G₀W₀@r2SCAN, with the vacuum from r2SCAN predicts that a (100)-oriented surface of ordered Ba0.5Sr0.5O2 (C2/m, #12) has an EA (G0W0, most stable surface) of 0.38 eV and an IP (G0W0, most stable surface) of 6.15 eV.

G₀W₀@r2SCAN, with the vacuum from r2SCAN predicts that a (10-14)-oriented surface of Ca1 N2 Zr1 (R-3m, #166) has an EA (G0W0, most stable surface) of 2.62 eV and an IP (G0W0, most stable surface) of 4.11 eV.

G₀W₀@r2SCAN, with the vacuum from r2SCAN predicts that a (110)-oriented surface of Ga2 Mg1 N4 Si1 (I-42m, #121) (remark: from the mean of two faces 0.9 eV apart) has an EA (G0W0, most stable surface) of 2.62 eV and an IP (G0W0, most stable surface) of 7.24 eV.

G₀W₀@r2SCAN, with the vacuum from r2SCAN gives a (100)-oriented surface of silicon dicarbodiimide (Pn-3m, #224) (remark: a learned potential puts a cut that couldn't be used 0.38 J/m² lower) an EA (G0W0, most stable surface) of 2.42 eV and an IP (G0W0, most stable surface) of 9.41 eV.